Calculated properties

Q: What does r²SCAN with half a core hole give for an O atom (neighbours Ga at 1.88 Å (which has 5 O), Zn at 1.91 Å (4 O), Ga at 2.00 Å (5 O), In at 2.19 Å (6 O)) in amorphous multicomponent oxide with In, Ga and Zn cations in a mole ratio of 1:3:2 (defect-free, quenched sample 3, 1 eV broadening, energy scale calibrated to ZnO's measured peak) (remark: such values missed their lab check; a learned potential made the glass)?
A: The onset of the O K-edge absorption (where the cross-section reaches 0.25 Mb) is 533.02 eV, the centroid of the O K-edge absorption (over 528 to 548 eV) is 539.45 eV, the peak energy of the O K-edge absorption (1st of 3 peaks) is 536.0 eV, the peak energy of the O K-edge absorption (2nd of 3 peaks) is 537.6 eV and the peak energy of the O K-edge absorption (3rd of 3 peaks) is 541.2 eV.

Q: What does PBEsol ΔSCF on r²SCAN+rVV10 geometries give for a C atom (bonded to 3 C and Ru; one of 2 alike) of intact adsorbed tricarbonyl(2,3-dimethylbutadiene)ruthenium on (110) surface of molybdenum with a 2×1 superstructure of oxygen in threefold hollows at half-monolayer coverage (coverage 0.89 per nm²) (remark: not checked against measurements; at best metastable, as a reacted form is lower)?
A: The core-level C 1s binding-energy shift (relative to C bonded to 3 C and Ru in gaseous Ru(dmbd)(CO)3, after adding the adsorbate-free surface's work function) is -1.18 eV.

Task: estimate the optB88-vdW//rev-vdW-DF2 result for Ti(N(CH3)2) adsorbed on Si-terminated C54-TiSi2(111) (remark: the same calculation in rev-vdW-DF2 missed its lab check).
Answer: formation energy (against Ti(s), CH4(g), NH3(g) and H2(g)) 0.19 eV

Q: What does r²SCAN-D4/SMD//B3LYP-D4 give for hydrolytic cleavage of the hafnium–oxygen bond of the HfO$_{2}$ model compound Hf(OH)$_{2}$F-OHf(OH)$_{3}$ by H$_{3}$O⁺ in aqueous acid (3 further explicit waters, etchant at 1 mol/L, hydrolysis) (remark: this method missed its lab check; the change with temperature is unreliable; the metal has fewer neighbors than in many solids, so may react far more easily than its film; the metal may hold too few waters; ωB97M-V's barriers on metals are below measured ones; forms with a further bridge, which can be much lower, were left out)?
A: The log10 of the Eyring rate per bond in s⁻¹ (80 °C, 1 mol/L of etchant) is 3.9 and the log10 of the Eyring rate per bond in s⁻¹ (160 °C, 1 mol/L of etchant) is 5.3.